DFT results

At the LAK on r²SCAN geometries level, an O atom (bonded to 1 In, 1 Ga and 2 Zn; 3.24 Å from the defect) at interstitial H (charge +1; as a hydroxyl; nearest metals Zn at 2.5 Å, Ga at 2.7 Å, In at 2.8 Å, Zn at 2.9 Å and Zn at 3.0 Å) in InGaZnO<sub>4</sub> in a low-density amorphous state at 5.53 g/cm³ (remark: such values missed their lab check; a learned potential made the glass) shows a ¹⁷O NMR quadrupolar coupling parameter C_Q of 2.86 MHz.
According to rev-vdW-DF2//r²SCAN+rVV10, the reaction O-[C3H9Si]* + Ru(EtCp)(NC4H4) → O-Ru(NC4H4)* + [C3H9Si]EtCp (Ru(EtCp)(NC4H4) = (ethylcyclopentadienyl)(pyrrolyl)ruthenium) at a full inhibitor layer of (dimethylamino)trimethylsilane (bound by SiMe3(NMe2) + H* → SiC3H9* + C2H7N; 0.7 per nm²) on methylated amorphous SiO<sub>2</sub> with 2.8 × 10¹⁴ Si-CH<sub>3</sub>/cm² and 1.4 × 10¹⁴ OH/cm² (SiOCH model) (A = 1.45 nm² per cell) (remark: not checked against measurements; a higher saddle may lie on the way; from a constrained structure, not a true saddle; one patch of a glass that a learned potential made; the slab may have a lower form) has an E<sub>TS</sub> relative to the separated reactants of 3.85 eV and an activation energy from the adsorbed state of 4.46 eV.